Calculated properties

With r2SCAN+SOC, we obtain for Sc₅Ru₄Ga [No. 123] an electronic DOS in a window of about ±0.4 eV centered on the Fermi energy of 0.658 states/eV per atom.

With DFT-r2SCAN, we obtain for the (010) face of TaCo₆Al₅ [No. 65] (6.1 Å thick film) (remark: doubtful) a surface energy per unit area of 2.10 J/m^2.

With MACE-MPA-0 (machine-learned potential), we obtain for Mg₂CoRhSi [No. 26] a v_t (polycrystal) of 2.774 km s⁻¹ and an elastic Debye temperature θ_D of 374.5 K.

With DFT-HSE06, we obtain for the (10-10) face of CoPt₅ [No. 189] (16.4 Å thick film) a magnetic moment of 0.78 μB/atom.

Calculations on the (001) face of Ta₃Nb₈ [No. 12] (12.4 Å thick film) with r2SCAN+SOC (remark: doubtful: it includes the strain energy of another functional's geometry) yield a surface energy per unit area of 2.67 J/m^2.

Calculations on the (100) face of YFeIrSi₂ [No. 119] (4.0 Å thick film) with DFT-HSE06 (remark: doubtful: it includes the strain energy of another functional's geometry) yield a surface energy per unit area of 1.51 J/m^2.

With HISS, we obtain for ZrRhCuSi2 [I-4m2] an electronic DOS in a window of about ±0.2 eV centered on the Fermi energy of 0.332 states/eV per atom.

Calculations on a Rh-on-Ir substitution in Zr₅Ir₃ [No. 193] (1 out of 12) with r2SCAN+rVV10 yield a substitution energy of 0.40 eV.

With PET-OMat-S (machine-learned potential), we obtain for a neutral Cu vacancy (6-fold site) in Cu7BiO12 [Im-3] (40-atom cell, from the pure elements) a defect formation energy of 3.00 eV.

With PET-OMat-S (machine-learned potential), we obtain for a Ge-on-P substitution (site 1 of 2) in In₃PAs₂ [No. 6] (1 out of 4) a substitution energy of 1.10 eV.

With DFT-r2SCAN, we obtain for a Pb-on-Ti substitution (site 2 of 2) in Ti₃In₂Se₆ [No. 12] (1 out of 9) an electronic DOS in a window of about ±0.4 eV centered on the Fermi energy of 0.568 states/eV per atom.

With DFT-HSE06, we obtain for P substituting for Si (site 1 of 5) in Ti3Si5C8 [P3m1] (5% P) a calculated occupied-unoccupied gap of 0.000 eV and a largest atomic spin magnetic moment of 0.057 Bohr magnetons.

Calculations on the (100) surface of CaScSe2 [P4/nmm] (6.0 Å film) with r2SCAN+rVV10 yield an electronic DOS in a window of about ±0.2 eV centered on the Fermi energy of 0.549 states/eV per atom.

Calculations on the neutral Ga vacancy (site 2 of 4) in Ga₇Al₃ [No. 2] (gallium-rich, 30 atoms/cell) with DFT-HSE06 (remark: doubtful: it includes the strain energy of another functional's geometry) yield a defect formation energy of 0.03 eV.

Calculations on a N-on-O substitution (3-fold site) in TbC₃O₆H₃ [No. 160] (16.7% N-doped) with HSE12s yield a total spin moment per cell of 7 Bohr magnetons and a largest atomic spin magnetic moment of 5.948 Bohr magnetons.

Calculations on the (100) surface of LuCuAs2 [P4/nmm] (3.8 Å film) with DFT-r2SCAN (remark: doubtful) yield an electronic DOS in a window of about ±0.2 eV centered on the Fermi energy of 0.141 states/eV per atom.

With HISS+SOC, we obtain for the (100) face of CdHg₂STe₂ [No. 44] (4.5 Å thick film) a calculated direct gap E_g,dir of 1.882 eV.

Calculations on ZrTi₃Te₁₂ [No. 8] with DFT (LDA) (remark: doubtful: it includes the strain energy of another functional's geometry) yield a ΔH_mix relative to ZrTe₃ (P21/m) and TiTe₃ (P21/m) of 6.580 meV atom⁻¹.

Calculations on an Al-on-Sn substitution in SnWO₅ [No. 5] (1 out of 4) with WC yield a total spin moment per cell of 1 Bohr magnetons and a largest atomic spin magnetic moment of 0.695 Bohr magnetons.

Calculations on the (110) face of Co₅CuGa₄ [No. 123] (6.0 Å thick film) with HSE12s yield an electronic DOS in a window of about ±0.2 eV centered on the Fermi energy of 0.210 states/eV per atom, a degree of spin polarisation around E_F of 20.36 % and a largest atomic spin magnetic moment of 1.916 Bohr magnetons.

Calculations on Zr7TiCo4 [Imma] (far pair) with DFT-r2SCAN yield an electronic DOS in a window of about ±0.4 eV centered on the Fermi energy of 1.060 states/eV per atom and a pair association energy (negative favors association) of 0.046 eV.

With DFT-r2SCAN, we obtain for LiCuNb₂Se₆ [No. 146] a heat of formation of -0.78 eV atom⁻¹.

Calculations on CuO₂F₂ [No. 12] with HSE06+D3(BJ) yield a heat of formation of -1.00 eV atom⁻¹.

Calculations on Ti₂PtPdIn₂ [No. 187] with N12 yield an electronic DOS in a window of about ±0.4 eV centered on the Fermi energy of 0.817 states/eV per atom.

Calculations on the (100) face of BaNiGa₃ [No. 107] (8.8 Å thick film) with GAM (remark: doubtful) yield an electronic DOS in a window of about ±0.2 eV centered on the Fermi energy of 0.628 states/eV per atom.

With MACE-MPA-0 (machine-learned potential), we obtain for Ni substituting for Ru in RuB [P-6m2] (1 in 18) a substitution energy of 0.79 eV.

With DFT-HSE06, we obtain for the (010) face of Sc₄BBrCl₄ [No. 12] (7.1 Å thick film) (remark: doubtful) a calculated bandgap of 0.27 eV.

With r2SCAN+rVV10, we obtain for ZrFe₄Si₂ [No. 136] a magnetic moment of 1.29 μB/atom.

Calculations on NiCu3 [R-3m] with SevenNet-l3i5 (machine-learned potential) yield a B_0 of 152 GPa.

With r2SCAN+SOC, we obtain for a neutral N interstitial in B₃N₂As [No. 156] (48-atom supercell) an electronic DOS in a window of about ±0.4 eV centered on the Fermi energy of 0.050 states/eV per atom.

With DFT-r2SCAN, we obtain for Pb substituting for Ga (site 1 of 3) in La2Pt3InGa4 [C222] (1 in 12) an electronic DOS in a window of about ±0.4 eV centered on the Fermi energy of 0.493 states/eV per atom.

With DFT-r2SCAN, we obtain for an Au-on-Pt substitution (next to 8 Pt and 4 Y) in YCrPt₆ [No. 123] (1 out of 24) an electronic DOS in a window of about ±0.4 eV centered on the Fermi energy of 0.869 states/eV per atom, a degree of spin polarisation around E_F of 35.13 %, a total spin moment per cell of 11.46 Bohr magnetons and a largest atomic spin magnetic moment of 3.272 Bohr magnetons.